Crystal	Symmetry	Case	Functional	Remark	Result
O6 Si2 Ti1	C2	N(O) (site 3 of 3), site fraction 1/24	DFT-r2SCAN	-	total magnetic moment per cell 1 Bohr magnetons; largest on-site spin moment 0.546 Bohr magnetons
marcasite-type RuSb2	Pnnm	neutral Ru-on-Sb antisite, under +0.8% of biaxial strain in the (001) plane, 24-atom cell	DFT-r2SCAN	-	total magnetic moment per cell 1.008 Bohr magnetons; largest on-site spin moment 0.842 Bohr magnetons
beta-GaS	-	Cd(Ga), doped with 6.25% cadmium	PBE+D3(BJ)	doubtful: the moment doesn't fit the electron count, so bands are partly filled on this k-mesh	total magnetic moment per cell 0.562 Bohr magnetons; largest on-site spin moment 0.057 Bohr magnetons
Al1 As1 Ga1 Sb1	P3m1	O(As) (next to 4 Al), doped with 25% oxygen	DFT (LDA)	doubtful	total magnetic moment per cell 0.074 Bohr magnetons; largest on-site spin moment 0.026 Bohr magnetons
Ca1 O6 Sr1 Ti2	I4̄2m	Bi(Ca), site fraction 1/4	HSEsol	doubtful	total magnetic moment per cell 0.995 Bohr magnetons
SnGe3Si2N8	Pm	neutral Si vacancy (site 1 of 2), 28-atom cell	DFT-PBE	doubtful	total magnetic moment per cell 4 Bohr magnetons; largest on-site spin moment 0.312 Bohr magnetons
Hg1 Se4 Si1 Zn1	I4̄	V(Hg)×, 35-atom supercell	DFT-PBE	doubtful: the moment doesn't fit the electron count, so bands are partly filled on this k-mesh	total magnetic moment per cell 1.715 Bohr magnetons; largest on-site spin moment 0.121 Bohr magnetons
LiIO3	P3	neutral F interstitial, 30-atom cell	DFT-r2SCAN	-	total magnetic moment per cell 1 Bohr magnetons; largest on-site spin moment 0.129 Bohr magnetons
MnCoPt3Ni3	P-4m2	neutral Pt-on-Ni antisite (next to 2 Co, 2 Mn, 2 Ni and 6 Pt), 32-atom cell	DFT (LDA)	doubtful	total magnetic moment per cell 1.449 Bohr magnetons
O2 Si1	P6₃22	Al(Si), site fraction 1/12	PBEsol+D3	-	total magnetic moment per cell 1 Bohr magnetons
sinoite (Si₂N₂O)	-	V(Si)×, 30-atom supercell	DFT-r2SCAN	-	total magnetic moment per cell 4 Bohr magnetons; largest on-site spin moment 0.642 Bohr magnetons
Ga5AlN6	Cm	neutral Ga vacancy (site 4 of 5), 36-atom cell	PBE+D3(BJ)	-	total magnetic moment per cell 3 Bohr magnetons; largest on-site spin moment 0.579 Bohr magnetons